First-principles data

Task: estimate the r²SCAN result for Au diffusion along the Σ11 [1$\bar{1}$0] symmetric tilt boundary with a (113) boundary plane in fcc Ir (remark: this method missed its lab check).
Answer: substitutional gold energy relative to the most stable gold state there 0.00 eV and relative energy of the substitutional Au–vacancy pair on Ir sites, referenced to the most stable Au state there 1.02 eV